Computed values

1. C3≡Si• dangling bond near the Al2O3/4H-SiC(0001) interface, 0.8 Å into the 4H-SiC from interface 1, the Si face, (0001), of 4H-SiC against Al2O3, total charge 0, reaction: Si• + HCl → Si-Cl + H: r²SCAN (remark: one path at one site in one model; the start was held apart, and is no minimum; not checked against measurements) energy of the initial state relative to the neutral dangling bond alone and HCl in the gas 0.96 eV